According to r2SCAN, CsNaS in R-3m has a crystallographic density Dx of 3.011 g/cm^3, a mean NN distance of 2.934 angstrom, a cell parameter a of 4.951 angstrom, a length of lattice vector c of 29.30 angstrom and a mean distance between the sodium site and the 4 closest atoms of 2.947 angstrom. According to r2SCAN, W2Ga in Fmmm has a crystallographic density Dx of 15.69 g/cm^3, a mean NN distance of 2.705 angstrom and an average distance d_avg from Ga to the 10 nearest atoms of 2.765 angstrom. According to r2SCAN+D3(BJ), CaCdAsCl in R-3m has a crystallographic density Dx of 4.447 g/cm^3, a mean NN distance of 2.732 angstrom, a cell parameter a of 4.355 angstrom, a length of lattice vector c of 35.85 angstrom and a mean distance between the cadmium site and the 4 closest atoms of 2.724 angstrom. According to r2SCAN, BaPtZn2Ga in I4mm has a crystallographic density Dx of 8.275 g/cm^3, a mean NN distance of 2.735 angstrom, a cell parameter a of 4.562 angstrom, a length of lattice vector c of 10.28 angstrom and a mean distance between the gallium site and the 5 closest atoms of 2.615 angstrom. According to PBEsol, Tl7Sn3 in C2/m has a crystallographic density Dx of 10.60 g/cm^3, a mean NN distance of 3.299 angstrom, a cell parameter a of 16.89 angstrom, a b-axis lattice constant of 4.868 angstrom, a length of lattice vector c of 6.857 angstrom and an interaxial angle β in the conventional cell of 96.93 °. According to HSE06+D3, H3OCl in R3m has a crystallographic density Dx of 1.555 g/cm^3, a mean NN distance of 1.193 angstrom, a cell parameter a of 4.825 angstrom and a mean distance between the chlorine site and the 3 closest atoms of 1.922 angstrom. According to r2SCAN, In5N2PSb2 in Cm has a crystallographic density Dx of 6.091 g/cm^3, a mean NN distance of 2.380 angstrom, a cell parameter a of 13.52 angstrom, a b-axis lattice constant of 4.064 angstrom, a length of lattice vector c of 10.04 angstrom and an interaxial angle β in the conventional cell of 120.0 °. According to r2SCAN, BVO4 in I4_1/amd has a crystallographic density Dx of 4.378 g/cm^3, a mean NN distance of 1.537 angstrom, a cell parameter a of 5.971 angstrom, a length of lattice vector c of 5.350 angstrom and a mean distance between the vanadium site and the 8 closest atoms of 1.976 angstrom.